r2SCAN+rVV10 predicts that K2TiF6 in P-3m1 has an E_f of -3.58 eV per atom. r2SCAN meta-GGA gives Ba2BiScO6 in Fm-3m an E_f of -2.68 eV per atom. r2SCAN meta-GGA predicts that ZrBeB in P-6m2 has an E_f of -0.63 eV per atom. r2SCAN meta-GGA gives KNaO in P4/nmm an E_f of -1.26 eV per atom. r2SCAN meta-GGA predicts that A15 Mo3Ir has an E_f of -0.10 eV per atom. r2SCAN meta-GGA gives Sr2YSbO6 in Fm-3m an E_f of -2.90 eV per atom. DFT (PBEsol) predicts that Y2SbO2 in I4/mmm has an E_f of -2.79 eV per atom. r2SCAN+rVV10 predicts that Hg3ZnTe4 in P-43m has an E_f of -0.25 eV per atom.